Simulation summary

Compound	System	Method	Remark	Shortest Ni–C bond length [Å]	Longest Ni-C bond distance [Å]	Distance from adsorbate Ni to the bonded surface Si atom [Å]	Shortest bond length Ni-Ni (to the surface) [Å]	Longest bond length Ni-Ni (to the surface) [Å]	Height relative to the topmost heavy atom of the surface before adsorption [Å]
bare, unpassivated NiSi(010) (space group No. 62, Pnma setting, b shortest)	Ni atom (in C3NiO3; bonded to 3 C, and to Si and 2 Ni of the surface) of reacted Ni(CO)4 (split into C3NiO3 (on Ni and Si) and CO (on Ni)), surface coverage 0.89 nm⁻²	r²SCAN+rVV10	the thin slab distorts; the surface is metastable, as it has a lower form; other products may be lower	1.76	2.03	2.25	2.43	2.58	2.0